Computed values

Crystal, Space group, Case, Functional, Remark, Result, experiment
zinc blende aluminum phosphide, F-43m, -, PBEsol, -, hole effective mass mh* harmonically averaged over directions 0.343 m0, -
Pb2CdSTe2, P-3m1, -, PBEsol, doubtful: the gap is so narrow that the bands may be inverted, hole effective mass mh* harmonically averaged over directions 0.455 m0, -
wurtzite BP, P63mc, -, PBEsol, -, hole effective mass mh* harmonically averaged over directions 0.361 m0, -
Cs2AgSbCl6 double perovskite, Fm-3m, +2.4% biaxial strain in the (111) plane, r2SCAN, -, hole effective mass mh* harmonically averaged over directions 0.427 m0; strain energy 3.820 meV/atom; mean in-plane normal stress in the tension-positive convention 0.900 GPa, -
CdZn2SSe2, I-4m2, -, PBEsol, -, hole effective mass mh* harmonically averaged over directions 0.230 m0; G_Hill 23.85 GPa; Hill-averaged Young's modulus 63.71 GPa; elastic stiffness c11 103.6 GPa; elastic stiffness c12 34.20 GPa, -
Na2LiSb, P63mc, -, mBJ, -, hole effective mass mh* harmonically averaged over directions 0.551 m0, -
rock-salt MgSe, Fm-3m, -, LDA, -, hole effective mass mh* harmonically averaged over directions 0.341 m0; G_Hill 47.34 GPa; Hill-averaged Young's modulus 115.7 GPa; elastic stiffness c11 136.4 GPa; elastic stiffness c12 35.96 GPa, -
cadmium telluride, -, +1% (001) biaxial strain, PBEsol, -, hole effective mass mh* harmonically averaged over directions 0.128 m0; strain energy 0.734 meV/atom; mean in-plane normal stress in the tension-positive convention 0.395 GPa, unstrained CdTe (F-43m): hole mass = 0.63 m_e
perovskite potassium tantalate, -, pressure: 5 GPa, PBE, doubtful, hole effective mass mh* harmonically averaged over directions 1.393 m0, -
sphalerite (zinc sulfide), -, "ε_biax = +3% in the (001) plane, all other strains zero", WC, -, hole effective mass mh* harmonically averaged over directions 0.363 m0, "unstrained ZnS (zincblende, F-43m): hole mass = 0.59 m_e (300 K)"
Ga2AlN3, I-4m2, -, LDA, -, hole effective mass mh* harmonically averaged over directions 0.491 m0, -
magnesium oxide, -, -, PBEsol, -, hole effective mass mh* harmonically averaged over directions 0.840 m0; G_Hill 127.6 GPa; Hill-averaged Young's modulus 302.9 GPa; elastic stiffness c11 300.2 GPa; elastic stiffness c12 91.72 GPa, "shear modulus = 129.4 GPa (periclase), Young's modulus = 310 GPa (NaCl type, polycrystal), C11 = 297.1 GPa (rock salt, single crystal, 293 K), C12 = 96.4 GPa (single crystal, 300 K, resonant ultrasound spectroscopy)"